## Ni$_{5}$Ge(010) slab in Cmmm, 10.4 Å thick layer
HSE06 results
remark: doubtful: it includes the strain energy of another functional's geometry
surface energy per unit area: 2.0 J/m^2

## ordered ZrNbTa$_{2}$Si$_{1.5}$Ge$_{0.5}$ in I4mm
AM05 results
remark: doubtful: it includes the strain energy of another functional's geometry
formation enthalpy: -0.6 eV/atom

## Rb$_{2}$GeCl$_{4}$Br$_{2}$ in I4/mmm, neutral Ge vacancy, 36-atom host supercell
r²SCAN+D3(BJ)-ATM results
computed width of the largest electronic gap close to E$_{F}$: 1.234 eV
computed energy separation between the highest filled and lowest empty states: 1.234 eV

## YRhH$_{6}$ in R$\bar{3}$m, substitutional Ba on the Y site, on 1 of 4 sublattice sites
PET-OMat-S (machine-learned potential) results
substitution energy: 1.1 eV

## RbIrTe$_{2}$ in R$\bar{3}$m
SCAN results
CBM effective mass: 0.24 mₑ

## Sr$_{4}$GaSi$_{3}$ in Pmm2, substitutional Ge on the Si site (site 1 of 3), on 1 of 12 sublattice sites
PBEsol results
mean density of states in a window of roughly ±0.4 eV centred on E$_{F}$: 0.440 states/eV per atom

## IrPtNi$_{3}$Al$_{5}$(110) slab in P4mm, 6.2 Å thick layer
HSE06 results
remark: doubtful
mean density of states in a window of roughly ±0.2 eV centred on E$_{F}$: 0.295 states/eV per atom

## Cu$_{5}$CoPt$_{2}$Ni$_{6}$ in Cm
PBEsol results
average volume per atom: 12 Å³/atom

## Ti$_{2}$Co$_{2}$Pd(100) slab in P4/mbm, 10.1 Å thick layer
HSE06 results
mean density of states in a window of roughly ±0.2 eV centred on E$_{F}$: 0.599 states/eV per atom

## Ca$_{3}$GaO in Pm$\bar{3}$m, substitutional Si on the Ga site, on 1 of 7 sublattice sites
r2SCAN results
substitution energy: -0.5 eV

## La$_{2}$AuGe in P4/mmm, substitutional Pt on the Au site, on 1 of 8 sublattice sites
HSE06 results
substitution energy: -0.7 eV

## FrAsSe$_{3}$(100) slab in P2$_{1}$, 19.8 Å thick layer
r2SCAN results
ionization energy: 4.0 eV

## Rb2Cu2Mn2Te3S in C2
r2SCAN results
remark: not the ground state
highest spin magnetic moment among all atomic sites: 4.298 μ_B
mixing energy relative to RbCuMnTe$_{2}$ and RbCuMnS$_{2}$ in the I$\bar{4}$m2 structure: 16.09 meV atom⁻¹

## MgCdHgS3, (010) film, about 8 Å thick ({100} on the underlying tetragonal axes)
HISS results
ionization energy: 6.8 eV

## Cd$_{4}$Zn$_{2}$Se$_{5}$Te in Cm, neutral Zn vacancy (next to 2 Se and 2 Te), 36-atom host supercell
DD-RSH-CAM results
remark: doubtful: a hybrid seldom loses a moment, so this one has probably kept a false state from its start
computed width of the largest electronic gap close to E$_{F}$: 1.393 eV
net spin magnetisation per cell: 0.000 μ_B
highest spin magnetic moment among all atomic sites: 0.000 μ_B

## 2H-NbS$_{2}$, substitutional Ru on the Nb site, on 1 of 8 sublattice sites
rev-vdW-DF2 results
substitution energy: 1.2 eV